{"compound": "Ni substituting for Si at the coincidence interface of Si-terminated NiSi2(111) with Ti-terminated TiN(111)", "system": "Γ = 1/0.88 nm⁻² (antisite atoms), 7:12 surface-cell registry, azimuthal rotation 10.9°, TiN strained -2.8% and -2.8%", "method": "DFT (r2SCAN)", "remark": "not checked against measurements; an idealized interface, with no sites tried inside the TiN", "segregation energy at the most stable site, relative to a substitutional site in bulk NiSi2 (negative = favorable segregation) [eV]": 0.35}
{"compound": "chlorine substituted for nickel at the Σ11 (113)[1-10] symmetrical tilt grain boundary in fluorite-structured NiSi2", "system": "A = 0.72 nm² per solute", "method": "DFT-PBEsol", "remark": "not checked against measurements; the solute relaxes over 1 Å off that site", "segregation energy at the most stable site, relative to a substitutional site in bulk NiSi2 (negative = favorable segregation) [eV]": -2.37}